DFT results

α-cristobalite SiO2(101) with 4.9 single silanols per nm², N atom (in C6H17HfN2; bonded to 2 C and Hf; one of 2 alike) of the adsorbed product of the step O-Hf(NEtMe)3* + H2 → O-HfH(NEtMe)2* + HNEtMe (earlier: Hf(NEtMe)4 binds at O-H and loses NEtMe as HNEtMe), coverage 0.61 per nm²; r2SCAN+rVV10 (remark: the product may have lower forms); N-C bond length (min) 1.45 Å; largest bond length d(N–C) 1.46 Å; internuclear distance of the nitrogen-hafnium bond 2.01 Å; height along the surface normal, measured from the adsorbate-free slab's topmost heavy atom 2.5 Å
surface-hydroxylated m-HfO₂(1̄11) (2.3 OH_t and 2.3 OH_br per nm²), N atom (in C6H18HfN3O3; bonded to 2 C and Hf, and to Hf of the surface; one of 2 alike) of the adsorbed product of the step O-Hf(NMe2)3* + O3 → O-Hf(NMe2)2(NMeCH2-OOOH)* (earlier: Hf(NMe2)4 binds at O-H and loses NMe2 as HNMe2), 0.76 nm⁻² coverage; r2SCAN+rVV10 (remark: the product may have lower forms); N-C bond length (min) 1.47 Å; largest bond length d(N–C) 1.49 Å; internuclear distance of the nitrogen-hafnium bond 2.18 Å; adsorbate–surface N–Hf bond length 2.37 Å; height along the surface normal, measured from the adsorbate-free slab's topmost heavy atom 0.7 Å